First-principles data

| formula | symmetry | case | observed | method | remark | result |
|---|---|---|---|---|---|---|
| MgCdSn2O6 | R3 | +1.5% biaxial strain in the (11-20) plane | - | PBEsol | - | calculated band gap 1.36 eV |
| AlGaO₃ | R3c | +3.6% (0001) biaxial strain | - | LDA | - | lowest optical phonon at the zone centre (negative if imaginary) 185.3 cm⁻¹; mean electronic relative permittivity 3.890; long-wavelength refractive index (mean over directions) 1.972; birefringence (extraordinary less ordinary index) -0.065 |
| ordered Cd₀.₂₅Hg₀.₂₅Zn₀.₅S | P3m1 | - | - | PBE+D3(BJ) | - | electron effective mass 0.11 electron masses |
| CoNi3Ge8 | P4/mmm | - | - | LDA | - | volume 14.6 Å³ per atom |
| TaWMo₂Se₈ | P6̄m2 | -0.8% (0001) biaxial strain | - | GFN1-xTB (tight binding) | - | volume 19.1 Å³ per atom |
| SnSi3 | P-3m1 | -0.5% biaxial strain in the (10-10) plane | - | PBE0 | - | calculated smallest direct gap 1.225 eV |
| Pb2HfTiO6 | Fm-3m | - | - | PBE+U | - | lowest optical phonon at the zone centre (negative if imaginary) -118.3 cm⁻¹ |
| ordered Sn₀.₅Si₀.₅O₂ | P2₁ | - | - | PBE | doubtful | hole mass (harmonic mean over directions) 5.896 m_e |
| ScBi₂GaO₆ | R3̄ | -2% (0001) biaxial strain | - | PBEsol | - | strain normal to the (0001) plane 1.171 % |
| cubic cadmium selenide | F4̄3m | - | band gap 1.7 eV (sphalerite, 300 K, direct) | PBEsol | - | calculated smallest direct gap 0.474 eV |
| SnHgSeTe | - | 2D sheet | - | rev-vdW-DF2 | - | mean distance to the nearest neighbour 2.899 Å; height between the outermost atoms 10.04 Å; lattice constant a 4.166 Å; mean distance from the Hg site to its 3 nearest neighbours 2.944 Å |
| TiNiCu2Al8 | P422 | -2.4% biaxial strain in the (110) plane | - | SevenNet-l3i5 (machine-learned potential) | - | volume 15.2 Å³ per atom |